DFT results

Task: estimate the r²SCAN+D3(BJ)-ATM result for Br substituting for O (next to 2 Al and 1 V) in AlVO4 (Pnc2) (1 in 16).
Answer: calculated E_LUMO − E_HOMO 0.557 eV

Q: What does r2SCAN give for a neutral Co vacancy in RhCo2 (Fd-3m) (24-atom cell)?
A: The N(E) within ~0.4 eV of EF is 0.766 states/eV per atom, the spin polarization near the Fermi level is -68.09 %, the net μ_spin per cell is 36.85 Bohr magnetons and the maximum local spin moment is 2.128 Bohr magnetons.

Task: estimate the optB88-vdW result for neutral V(Si) in Ge3Si (I-42d, no. 122) (supercell of 64 atoms, under germanium-rich conditions) (remark: doubtful: it includes the strain energy of another functional's geometry).
Answer: formation energy 1.7 eV

Task: estimate the BEEF-vdW result for F(O) (next to 3 Hf) in PbHfO3 (lead hafnate) (P-1, no. 2) (substitution level 1/18) (remark: doubtful: it includes the strain energy of another functional's geometry).
Answer: substitutional energy 0.9 eV

Q: What does r2SCAN give for Ir substituting for Co (site 2 of 8) in Co4Pd3 (P3m1) (12.5% Ir)?
A: The a is 2.670 Å, the length of lattice vector c is 29.70 Å, the ⟨d⟩ from the doped site to its 12 NNs is 2.685 Å and the volumetric strain based on volume per atom is 2.248 %.

Task: estimate the vdW-DF2 result for a two-dimensional structure of Sn3CuO4 (remark: doubtful).
Answer: work function 5.0 eV

Task: estimate the PBEsol result for BaV2F6 (P-31m, no. 162) (remark: not the ground state).
Answer: heat of formation -2.9 eV/atom

Q: What does r2SCAN give for Sc3Ta2NbC6 (C2/m)?
A: The a is 5.536 Å, the unit-cell edge length b is 9.588 Å, the length of lattice vector c is 5.612 Å, the theoretical density is 7.813 g/cm^3, the mean nearest-neighbour distance is 2.246 Å and the conventional-cell β is 109.2 °.

Task: estimate the r2SCAN result for neutral V(Sb) in Au7AgGa2Sb2 (I4/mmm, no. 139) (24-atom cell, chemical potentials of the pure elements).
Answer: formation energy 0.6 eV

Task: estimate the PET-MAD-S 1.6 (machine-learned potential) result for Sn(Ge) (4-fold site) in Ca2PtGe2 (C2/m, no. 12) (substitution level 1/12).
Answer: substitutional energy 0.0 eV

Q: What does HSE12s give for a sheet of W2S3Te (C2/m) (2 layers)?
A: The calculated bandgap energy is 1.4 eV.

Q: What does r2SCAN give for SrPb3S4 (Cmmm, no. 65)?
A: The a is 8.485 Å, the unit-cell edge length b is 11.99 Å and the length of lattice vector c is 4.240 Å.

Q: What does r2SCAN give for a neutral Co vacancy in Ca2CoNi3P4 (P-4m2) (40-atom cell)?
A: The average outward relaxation of the first-neighbor shell around the defect is 0.082 Å and the largest host-atom relaxation distance is 0.095 Å.

Q: What does r2SCAN give for neutral C(i) in V2MoFe (P4/mmm, no. 123) (32-atom cell, chemical potentials of the pure elements)?
A: The formation energy is -0.7 eV.

Q: What does r2SCAN give for Cd2Mg5ZnTe8 (Amm2, no. 38)?
A: The electron effective mass is 0.17 mₑ.

Q: What does HSE12 give for the (11-20) surface of CsLiTlBi (R3m) (9.8 Å film)?
A: The VBM depth below vacuum is 3.3 eV.